{"formula": "orthorhombic SnSiGeC", "sg": "Pmm2, no. 25", "xc": "r²SCAN", "remark": "doubtful: it includes the strain energy of another functional's geometry", "energy of mixing from SnSiGe2 and SnSiC2 in the P-4m2 structure [meV/atom]": 261.9}